Calculated properties

crystal	system	functional	remark	result
reduced-density amorphous InGaZnO4 (ρ = 4.75 g cm⁻³)	O atom (bonded to 1 In and 2 Ga; 3.46 Å from the defect) at interstitial H (charge +1; as a hydroxyl; nearest metals Zn at 2.4 Å, In at 2.5 Å, Zn at 2.8 Å, Zn at 2.9 Å and Ga at 3.2 Å)	r2SCAN	such values missed their lab check; a learned potential made the glass; includes a lasting rearrangement of the glass	¹⁷O C_Q 4.77 MHz; asymmetry parameter of the nuclear quadrupole interaction 0.58
amorphous indium gallium zinc oxide with an atomic ratio of In:Ga:Zn = 2:2:1	O atom (bonded to 3 In and 1 Ga; 2.94 Å from the defect) at interstitial H (charge -1; as H on metal; nearest metals Ga at 1.6 Å, In at 1.9 Å, Ga at 2.7 Å, Zn at 3.1 Å and Ga at 3.2 Å)	LAK on r²SCAN geometries	such values missed their lab check; a learned potential made the glass; usually not the lowest form at this charge; the sign means little, as η is near 1	¹⁷O C_Q 2.84 MHz
In2O3 in the amorphous state	O atom (bonded to 4 In; 3.05 Å from the defect) at an O vacancy (charge +2; the missing O was bonded to 3 In; nearest metals In at 2.5 Å, In at 2.9 Å, In at 3.2 Å, In at 3.6 Å and In at 3.8 Å)	LAK on r²SCAN geometries	such values missed their lab check; a learned potential made the glass; includes a lasting rearrangement of the glass	¹⁷O C_Q 2.49 MHz
amorphous Ga-Zn-O with Ga:Zn = 5:1	O atom (bonded to 2 Ga and 1 Zn; 3.08 Å from the defect) at an O vacancy holding two H (charge 0; as two H on metals; the missing O was bonded to 2 Ga and 2 Zn; nearest metals Zn at 1.8 Å, Ga at 2.0 Å, Ga at 2.1 Å, Zn at 2.3 Å and Ga at 3.3 Å)	r2SCAN	such values missed their lab check; a learned potential made the glass	¹⁷O C_Q 5.80 MHz; asymmetry parameter of the nuclear quadrupole interaction 0.63
amorphous In-Ga oxide (In:Ga = 1:1)	O atom (bonded to 2 In and 1 Ga; to 3 In and 1 Ga without the defect; 3.92 Å from the defect) at an O vacancy (charge +2; the missing O was bonded to 4 In; nearest metals In at 2.1 Å, In at 2.2 Å, In at 2.5 Å, In at 2.7 Å and Ga at 3.7 Å)	r2SCAN	such values missed their lab check; a learned potential made the glass	¹⁷O C_Q 3.64 MHz; asymmetry parameter of the nuclear quadrupole interaction 0.77
amorphous In-Ga-Zn oxide (In:Ga:Zn = 3:1:1)	O atom (bonded to 2 In and 1 Zn; 3.64 Å from the defect) at interstitial H (charge -1; as H on metal; nearest metals In at 1.8 Å, Zn at 1.9 Å, Ga at 2.7 Å, In at 2.9 Å and In at 3.3 Å)	LAK on r²SCAN geometries	such values missed their lab check; a learned potential made the glass; usually not the lowest form at this charge	¹⁷O C_Q 4.13 MHz
Ga2O3 in the amorphous state	O atom (bonded to 3 Ga; 3.17 Å from the defect) at interstitial H (charge +1; as a hydroxyl; nearest metals Ga at 2.3 Å, Ga at 2.3 Å, Ga at 2.8 Å, Ga at 2.8 Å and Ga at 3.2 Å)	r2SCAN	such values missed their lab check; a learned potential made the glass	¹⁷O C_Q 5.65 MHz; asymmetry parameter of the nuclear quadrupole interaction 0.21
amorphous indium gallium zinc oxide with an atomic ratio of In:Ga:Zn = 4:2:3	O atom (bonded to 3 In and 1 Zn at 2.05 to 2.40 Å), defect-free, quenched sample 2	r²SCAN with semicore states	such values missed their lab check; a learned potential made the glass	¹⁷O C_Q 4.57 MHz
amorphous indium gallium zinc oxide with an atomic ratio of In:Ga:Zn = 1:1:2	O atom (neighbours Ga at 1.90 Å (which has 4 O), Ga at 1.90 Å (4 O), Ga at 2.04 Å (4 O); 2.67 Å from the defect) at an O vacancy holding one H (charge -1; as H on metal; the missing O was bonded to 2 Ga and 1 Zn; nearest metals In at 1.8 Å, Zn at 2.1 Å, Ga at 2.7 Å, In at 3.0 Å and Ga at 3.1 Å)	HSE06 on r²SCAN geometries	such values missed their lab check; a learned potential made the glass; it may ionize in a larger cell; metals trap two of the electrons, and in HSE06 such forms are almost never as stable as charge +1	¹⁷O C_Q 5.60 MHz; asymmetry parameter of the nuclear quadrupole interaction 0.42
amorphous indium gallium zinc oxide with an atomic ratio of In:Ga:Zn = 1:2:1	O atom (bonded to 2 Ga and 1 Zn; 3.69 Å from the defect) at an O vacancy (charge 0; the missing O was bonded to 2 Ga and 1 Zn; nearest metals Ga at 1.5 Å, Ga at 1.6 Å, Zn at 2.1 Å, Zn at 3.4 Å and Ga at 3.5 Å)	LAK on r²SCAN geometries	such values missed their lab check; a learned potential made the glass	¹⁷O C_Q 5.82 MHz
amorphous Ga-Zn-O with Ga:Zn = 1:2	O atom (bonded to 1 Ga and 2 Zn; 3.13 Å from the defect) at interstitial H (charge -1; as a hydroxyl; nearest metals Zn at 2.4 Å, Ga at 2.5 Å, Zn at 2.5 Å, Zn at 2.5 Å and Ga at 3.0 Å)	r2SCAN	such values missed their lab check; a learned potential made the glass; metals trap two of the electrons, and in HSE06 such forms are almost never as stable as charge +1; the sign means little, as η is near 1	¹⁷O C_Q -4.38 MHz; asymmetry parameter of the nuclear quadrupole interaction 0.99
amorphous indium gallium zinc oxide with an atomic ratio of In:Ga:Zn = 1:1:4	O atom (bonded to 1 In and 3 Zn; 3.86 Å from the defect) at interstitial H (charge -1; as H on metal; nearest metals Zn at 1.7 Å, Zn at 1.8 Å, Zn at 2.4 Å, Zn at 2.6 Å and Zn at 2.6 Å)	LAK on r²SCAN geometries	such values missed their lab check; a learned potential made the glass; usually not the lowest form at this charge	¹⁷O C_Q -3.05 MHz